Calculated properties

HISS gives the (010) surface of Hf3Rh2CuGaAl2 in Amm2 (12.4 Å film) (remark: doubtful: it includes the strain energy of another functional's geometry) a γ_surf of 2.43 J m⁻². HISS gives Ta3AlC2 MAX phase an electronic density of states near the Fermi level (within about 0.4 eV) of 0.106 states/eV per atom. r2SCAN predicts that Sc2CoP in Amm2 has a lattice constant a of 3.769 Å, a unit-cell parameter b of 3.581 Å, a length of lattice vector c of 9.740 Å, a ρ of 4.543 g/cm3, a nearest-neighbor distance averaged over all atoms of 2.512 Å and an average distance d_avg from P to the 9 nearest atoms of 2.634 Å. PET-OMat-S (machine-learned potential) predicts that AgCdAlTe3(010) surface in #8 (4.4 Å film) has a γ_surf of 0.18 J m⁻². PBEsol predicts that W4AlSe8 in F-43m (remark: without LO-TO splitting) has a highest phonon wavenumber at q = 0 (without LO–TO splitting) of 359 cm⁻¹. HSE06 predicts that Tl substituting for In (site 2 of 2) in Mg12RhIn3 in P4/mmm (1 in 6) has a substitutional energy of 0.13 eV. SOGGA gives a neutral Cu vacancy (4-fold site) in La2AgCu3As4 in #115 (30-atom cell) an electronic density of states near the Fermi level (within about 0.4 eV) of 0.220 states/eV per atom. vdW-DF-C09 gives LiCdInSe3(010) surface in #8 (8.4 Å film) an electron affinity (EA) of 4.11 eV. r2SCAN+D3(BJ) predicts that neutral S on the Mo site (site 2 of 2) in VMo2NbS8 in #8 (24-atom cell) has an electronic density of states near the Fermi level (within about 0.4 eV) of 0.392 states/eV per atom. PBEsol predicts that MnCo2Al3 in #123 has a V/N of 11.6 Å³/atom. PBEsol gives HfNbCSn in P-3m1 an electronic density of states near the Fermi level (within about 0.4 eV) of 0.381 states/eV per atom. PBEsol gives a substitutional Ag impurity at the In site in LaZnIn in #186 (1 in 8) a substitutional energy of 0.91 eV. HISS predicts that a (010) slab of GeS2 (germanium disulphide) in #43 (9.4 Å film) has a computed band gap of 3.13 eV. As measured, bulk GeS2 (amorphous) has an optical gap of 3.07 eV (298 K, Tauc gap). HSE06 gives a substitutional S impurity at the O site in CaIrO3 (calcium iridate) in #182 (1 in 18) an electronic density of states near the Fermi level (within about 0.4 eV) of 0.318 states/eV per atom. r2SCAN predicts that HfPt3Pd4(010) surface in #71 (4.0 Å film) has a γ_surf of 1.99 J m⁻². r2SCAN predicts that a substitutional Zn impurity at the Fe site (next to 5 Co and 3 Fe) in Fe5Co3 in #166 (1 in 20) has an electronic density of states near the Fermi level (within about 0.4 eV) of 0.381 states/eV per atom, a spin polarisation near the Fermi level of -26.39 %, a net spin magnetisation per cell of 73.25 Bohr magnetons and a maximum spin magnetic moment on a single atom of 2.999 Bohr magnetons.